{"compound": "4H-SiC", "space_group": "P6_3mc", "system": "defect pair of N substituting for C and a N interstitial defect, 4H polytype, charge +1, spin 1/2, on the quasi-cubic site of C, about Cs symmetry, nucleus: C with 4 Si at 1.86 to 1.89 Å, 2.83 Å from the atom with the most spin, mean of 2 alike", "method": "DD-PBE0 on HSE06 geometries", "isotropic HFCC for ¹³C [MHz]": 14.1, "dipolar ¹³C hyperfine coupling constant T (A∥ = a_iso + 2T) [MHz]": 2.77, "site spin magnetisation (Voronoi-cell integration) [electrons]": 0.025}
{"compound": "C", "space_group": "Fd-3m", "system": "Ti at a substitutional site, charge -1, spin 1/2, about D2d symmetry, nucleus: C with 4 C at 1.52 to 1.54 Å, 5.06 Å from the atom with the most spin, mean of 8 alike", "method": "HSE06 hybrid DFT", "isotropic HFCC for ¹³C [MHz]": 1.93, "dipolar ¹³C hyperfine coupling constant T (A∥ = a_iso + 2T) [MHz]": 0.09, "site spin magnetisation (Voronoi-cell integration) [electrons]": 0.001}